Formula, Space group, System, Theory, Remark, Result
CaBi6V4O20, P-1, "Co on V's site, site 2i at 0.34 0.38 0.25", r2SCAN with HSE06 band edges, -, photoluminescence linewidth at 300 K for recombination of a valence-band hole with the defect in charge state -2 0.56 eV
Bi2W2O9, Pbcn, interstitial O, r2SCAN with HSE06 band edges, further charges may be stable, photoluminescence linewidth at 300 K for recombination of a valence-band hole with the defect in charge state -2 0.64 eV
CaZn₃O₄, "Cm, #8", Oᵢ, r2SCAN with HSE06 band edges, further charges may be stable, "PL FWHM (300 K, electron capture, initial charge +1) 0.73 eV"
RbNaS, P4/nmm, F on S's site, r2SCAN+rVV10 with HSE06 band edges, -, photoluminescence linewidth at 300 K for recombination of a valence-band hole with the defect in charge state 0 0.43 eV